Simulation summary

When P at the S position (PS) in Al2SSe2 (I41md) (1 in every 6 substituted) is calculated with optPBE-vdW, the computed HOMO-LUMO gap is 0.520 eV.
When RbCrCl3(100) surface (C2/c) (t_film = 12.0 Å) is calculated with r2SCAN+rVV10 (remark: not the ground state), the total magnetic moment per atom is 0.80 μ_B/atom.